## ordered Ga₀.₈₇₅Al₀.₁₂₅Sb in F4̄3m, Sb 3d level, reference: antimony, in space group 166
r2SCAN results
binding energy below the valence band edge: 527.76 eV
core-level shift: -0.44 eV
initial-state contribution to the core-level shift: -0.85 eV
final-state contribution to the CLS: 0.40 eV

## Li₈TaNb₇O₂₄ in R3, Nb 3d5/2 level
HSE06 results
binding energy below the valence band edge: 202.71 eV

## β′-molybdenum(VI) oxide, Mo 3d level, reference: molybdenum, in space group 229
r2SCAN results
binding energy below the valence band edge: 230.13 eV
core-level shift: 2.23 eV
initial-state contribution to the core-level shift: 0.69 eV
final-state contribution to the CLS: 1.54 eV

## NASICON-type CuTi₂(PO₄)₃, P 2p3/2 level
HSE06 results
binding energy below the valence band edge: 132.10 eV

## chalcopyrite magnesium silicon arsenide in I4̄2d, Mg 2p level, reference: magnesium, in space group 194
r2SCAN results
binding energy below the valence band edge: 49.43 eV
core-level shift: -0.07 eV
initial-state contribution to the core-level shift: -0.88 eV
final-state contribution to the CLS: 0.81 eV

## chalcopyrite magnesium silicon phosphide, Si 2p level, reference: silicon, in space group 227
r2SCAN results
binding energy below the valence band edge: 99.58 eV
core-level shift: 0.79 eV
initial-state contribution to the core-level shift: 0.52 eV
final-state contribution to the CLS: 0.27 eV

## Ag₂GeO₃ (silver metagermanate) in P2₁2₁2₁, Ag 3d level, reference: silver, in space group 225
r2SCAN results
binding energy below the valence band edge: 367.08 eV
core-level shift: -1.22 eV
initial-state contribution to the core-level shift: -2.35 eV
final-state contribution to the CLS: 1.13 eV

## CuBS₂ in I4̄2d, B 1s level
HSE06 results
binding energy below the valence band edge: 189.66 eV

## ordered Cd₀.₂₅Zn₀.₇₅Se in P4̄3m, Zn 2p3/2 level
HSE06 results
binding energy below the valence band edge: 1018.23 eV

## ZnWO₄ (zinc tungstate) in P2/c, W 4f7/2 level
HSE06 results
binding energy below the valence band edge: 32.26 eV

## hexagonal WSi2 in P6222, W 4f core level, reference: tungsten, in space group 229
r2SCAN results
binding energy below the valence band edge: 31.62 eV
core-level shift: 0.22 eV
initial-state contribution to the core-level shift: 0.14 eV
final-state contribution to the CLS: 0.08 eV

## La₂SiO₅ (lanthanum oxyorthosilicate) in C2/c, Si 2p3/2 level
HSE06 results
binding energy below the valence band edge: 97.97 eV

## ordered Mg₀.₁₂₅Cd₀.₈₇₅Te in F4̄3m, Te 3d level, reference: NiTe2, in space group 164
r2SCAN results
binding energy below the valence band edge: 571.96 eV
core-level shift: -0.66 eV
initial-state contribution to the core-level shift: -1.64 eV
final-state contribution to the CLS: 0.98 eV

## Sr4Hf3O10 in I4/mmm, O 1s core level
HSE06 results
binding energy below the valence band edge: 526.42 eV

## Zn(H₂PO₂)₂ (zinc hypophosphite) in Pmma, P 2p3/2 level
HSE06 results
binding energy below the valence band edge: 129.79 eV

## Ba₂Sn₃O₈ in C2/m, Sn 3d level, reference: white tin, in space group 141
r2SCAN results
binding energy below the valence band edge: 484.47 eV
core-level shift: -0.43 eV
initial-state contribution to the core-level shift: -2.33 eV
final-state contribution to the CLS: 1.90 eV